{"compound": "Al3VHf2", "space_group": "P63/mmc", "method": "DFT-r2SCAN", "unscreened Drude plasma energy [eV]": 1.67, "lowest principal unscreened plasma frequency [eV]": 1.56, "lowest volume plasmon energy E_p [eV]": 16.76, "solar absorptance α_s (opaque) [%]": 43, "luminous transmittance of a 10 nm thick film [%]": 20, "width of the hyperbolic region [eV]": 0.00}
{"compound": "Tl2AgF6", "space_group": "P42/mnm", "method": "DFT-r2SCAN", "unscreened Drude plasma energy [eV]": 2.58, "lowest principal unscreened plasma frequency [eV]": 1.96, "lowest volume plasmon energy E_p [eV]": 1.74, "interband absorption onset energy [eV]": 1.01, "width of the transparency window above the plasmon [eV]": 0.00, "solar absorptance α_s (opaque) [%]": 73}
{"compound": "Sc6SbP2S3", "space_group": "C2/m", "method": "DFT-r2SCAN", "unscreened Drude plasma energy [eV]": 3.65, "lowest principal unscreened plasma frequency [eV]": 2.80, "lowest volume plasmon energy E_p [eV]": 18.21, "solar absorptance α_s (opaque) [%]": 57, "luminous transmittance of a 10 nm thick film [%]": 49, "width of the hyperbolic region [eV]": 0.00}
{"compound": "B2 MoW", "space_group": "Pm-3m", "method": "DFT-r2SCAN", "unscreened Drude plasma energy [eV]": 7.17, "lowest volume plasmon energy E_p [eV]": 12.44, "solar absorptance α_s (opaque) [%]": 36, "luminous transmittance of a 10 nm thick film [%]": 18, "mean imaginary part of the interband dielectric function from 800 to 2500 nm": 37}
{"compound": "RhV6Si", "space_group": "Pm-3", "method": "DFT-r2SCAN", "unscreened Drude plasma energy [eV]": 3.05, "lowest volume plasmon energy E_p [eV]": 17.60, "negative of the ratio of the real to the imaginary part of the permittivity at 633 nm": 0.36, "solar absorptance α_s (opaque) [%]": 33, "luminous transmittance of a 10 nm thick film [%]": 13, "mean imaginary part of the interband dielectric function from 800 to 2500 nm": 63}
{"compound": "Al2Cu2Ca", "space_group": "I4/mmm", "method": "DFT-r2SCAN", "unscreened Drude plasma energy [eV]": 6.64, "lowest principal unscreened plasma frequency [eV]": 5.78, "lowest volume plasmon energy E_p [eV]": 12.89, "negative of the ratio of the real to the imaginary part of the permittivity at 633 nm": 0.71, "solar absorptance α_s (opaque) [%]": 27, "luminous transmittance of a 10 nm thick film [%]": 32}
{"compound": "IrLa", "space_group": "P63/mmc", "method": "DFT-r2SCAN", "unscreened Drude plasma energy [eV]": 3.29, "lowest principal unscreened plasma frequency [eV]": 3.15, "lowest volume plasmon energy E_p [eV]": 9.79, "solar absorptance α_s (opaque) [%]": 51, "luminous transmittance of a 10 nm thick film [%]": 25, "width of the hyperbolic region [eV]": 0.00}
{"compound": "V3Pd2TeS6", "space_group": "P-62m", "method": "DFT-r2SCAN", "unscreened Drude plasma energy [eV]": 2.24, "lowest principal unscreened plasma frequency [eV]": 1.37, "lowest volume plasmon energy E_p [eV]": 21.52, "solar absorptance α_s (opaque) [%]": 54, "luminous transmittance of a 10 nm thick film [%]": 27, "width of the hyperbolic region [eV]": 0.00}
{"compound": "Ag3CeBr2Cl6", "space_group": "C2/m", "method": "r2SCAN+rVV10", "unscreened Drude plasma energy [eV]": 1.28, "lowest principal unscreened plasma frequency [eV]": 1.05, "lowest volume plasmon energy E_p [eV]": 15.51, "solar absorptance α_s (opaque) [%]": 84, "luminous transmittance of a 10 nm thick film [%]": 83, "width of the hyperbolic region [eV]": 0.08}
{"compound": "In8AgY2", "space_group": "P4/mmm", "method": "DFT-r2SCAN", "unscreened Drude plasma energy [eV]": 4.92, "lowest principal unscreened plasma frequency [eV]": 4.00, "lowest volume plasmon energy E_p [eV]": 11.83, "negative of the ratio of the real to the imaginary part of the permittivity at 633 nm": 0.71, "solar absorptance α_s (opaque) [%]": 28, "luminous transmittance of a 10 nm thick film [%]": 18}
{"compound": "Y4PtTeSe2", "space_group": "P2/m", "method": "r2SCAN+rVV10", "unscreened Drude plasma energy [eV]": 2.77, "lowest principal unscreened plasma frequency [eV]": 2.40, "lowest volume plasmon energy E_p [eV]": 15.33, "solar absorptance α_s (opaque) [%]": 59, "luminous transmittance of a 10 nm thick film [%]": 57, "width of the hyperbolic region [eV]": 0.00}
{"compound": "Ga5Pd3Sr2", "space_group": "Ibam", "method": "DFT-r2SCAN", "unscreened Drude plasma energy [eV]": 3.40, "lowest principal unscreened plasma frequency [eV]": 2.82, "lowest volume plasmon energy E_p [eV]": 12.56, "negative of the ratio of the real to the imaginary part of the permittivity at 633 nm": 0.94, "solar absorptance α_s (opaque) [%]": 33, "luminous transmittance of a 10 nm thick film [%]": 36}
{"compound": "HfNi2ZnAl4", "space_group": "I4/mmm", "method": "DFT-r2SCAN", "unscreened Drude plasma energy [eV]": 4.57, "lowest principal unscreened plasma frequency [eV]": 3.59, "lowest volume plasmon energy E_p [eV]": 17.10, "solar absorptance α_s (opaque) [%]": 46, "luminous transmittance of a 10 nm thick film [%]": 27, "width of the hyperbolic region [eV]": 0.00}
{"compound": "InBaSi", "space_group": "P63/mmc", "method": "DFT-r2SCAN", "unscreened Drude plasma energy [eV]": 2.68, "lowest volume plasmon energy E_p [eV]": 10.91, "solar absorptance α_s (opaque) [%]": 58, "luminous transmittance of a 10 nm thick film [%]": 27, "width of the hyperbolic region [eV]": 0.00, "mean imaginary part of the interband dielectric function from 800 to 2500 nm": 8.9}
{"compound": "Au4PdMg5", "space_group": "P4/mmm", "method": "DFT-r2SCAN", "unscreened Drude plasma energy [eV]": 7.90, "lowest principal unscreened plasma frequency [eV]": 7.44, "lowest volume plasmon energy E_p [eV]": 14.22, "negative of the ratio of the real to the imaginary part of the permittivity at 633 nm": 2.4, "solar absorptance α_s (opaque) [%]": 15, "luminous transmittance of a 10 nm thick film [%]": 29}
{"compound": "Hf2Au3", "space_group": "P4/nmm", "method": "DFT-r2SCAN", "unscreened Drude plasma energy [eV]": 3.24, "lowest principal unscreened plasma frequency [eV]": 1.25, "lowest volume plasmon energy E_p [eV]": 11.33, "solar absorptance α_s (opaque) [%]": 49, "luminous transmittance of a 10 nm thick film [%]": 23, "width of the hyperbolic region [eV]": 0.00}
{"compound": "Ni9FeGe2", "space_group": "P4/mmm", "method": "DFT-r2SCAN", "unscreened Drude plasma energy [eV]": 2.56, "lowest principal unscreened plasma frequency [eV]": 2.19, "lowest volume plasmon energy E_p [eV]": 17.48, "negative of the ratio of the real to the imaginary part of the permittivity at 633 nm": 0.51, "solar absorptance α_s (opaque) [%]": 32, "luminous transmittance of a 10 nm thick film [%]": 18}
{"compound": "RhSc2As2", "space_group": "P63/mmc", "method": "DFT-r2SCAN", "unscreened Drude plasma energy [eV]": 3.80, "lowest principal unscreened plasma frequency [eV]": 2.34, "lowest volume plasmon energy E_p [eV]": 17.07, "solar absorptance α_s (opaque) [%]": 53, "luminous transmittance of a 10 nm thick film [%]": 29, "width of the hyperbolic region [eV]": 0.00}
{"compound": "ZnRh3Hf2", "space_group": "P-3m1", "method": "DFT-r2SCAN", "unscreened Drude plasma energy [eV]": 3.72, "lowest volume plasmon energy E_p [eV]": 15.07, "solar absorptance α_s (opaque) [%]": 49, "luminous transmittance of a 10 nm thick film [%]": 37, "width of the hyperbolic region [eV]": 0.00, "mean imaginary part of the interband dielectric function from 800 to 2500 nm": 27}
{"compound": "Pt3Ni4Ti", "space_group": "I4/mmm", "method": "DFT-r2SCAN", "unscreened Drude plasma energy [eV]": 3.64, "lowest principal unscreened plasma frequency [eV]": 2.61, "lowest volume plasmon energy E_p [eV]": 22.79, "negative of the ratio of the real to the imaginary part of the permittivity at 633 nm": 0.33, "solar absorptance α_s (opaque) [%]": 30, "luminous transmittance of a 10 nm thick film [%]": 14}
{"compound": "NaCl-type terbium bismuthide", "method": "r2SCAN+rVV10", "unscreened Drude plasma energy [eV]": 2.39, "lowest volume plasmon energy E_p [eV]": 12.98, "solar absorptance α_s (opaque) [%]": 58, "luminous transmittance of a 10 nm thick film [%]": 32, "mean imaginary part of the interband dielectric function from 800 to 2500 nm": 11}
{"compound": "TiHfMg", "space_group": "Cmcm", "method": "DFT-r2SCAN", "unscreened Drude plasma energy [eV]": 2.77, "lowest principal unscreened plasma frequency [eV]": 2.55, "lowest volume plasmon energy E_p [eV]": 14.19, "negative of the ratio of the real to the imaginary part of the permittivity at 633 nm": 0.14, "solar absorptance α_s (opaque) [%]": 39, "luminous transmittance of a 10 nm thick film [%]": 17}
{"compound": "Sr2MgAu4In3", "space_group": "P-4m2", "method": "DFT-r2SCAN", "unscreened Drude plasma energy [eV]": 4.77, "lowest principal unscreened plasma frequency [eV]": 4.22, "lowest volume plasmon energy E_p [eV]": 8.94, "negative of the ratio of the real to the imaginary part of the permittivity at 633 nm": 0.96, "solar absorptance α_s (opaque) [%]": 30, "luminous transmittance of a 10 nm thick film [%]": 33}
{"compound": "Sr2Pt4Ga3P", "space_group": "P-4m2", "method": "DFT-r2SCAN", "unscreened Drude plasma energy [eV]": 4.33, "lowest principal unscreened plasma frequency [eV]": 2.61, "lowest volume plasmon energy E_p [eV]": 12.36, "negative of the ratio of the real to the imaginary part of the permittivity at 633 nm": 0.52, "solar absorptance α_s (opaque) [%]": 38, "luminous transmittance of a 10 nm thick film [%]": 31}